DFT results

Formula	Symmetry	Case	Functional	Remark	Result
Mg2Si	Fm-3m	-	r²SCAN with independent particles and G0W0's gap	on G0W0's gap	theoretical maximum solar cell efficiency for a film 500 nm thick 1.7 %; α(1064 nm) 0.00 per μm
Nb₃TeI₇	P3m1	gap: G0W0, wavelength: 1064, thickness: 500	r²SCAN+rVV10 with independent particles and G0W0's gap	on G0W0's gap	theoretical maximum solar cell efficiency for a film 500 nm thick 29.6 %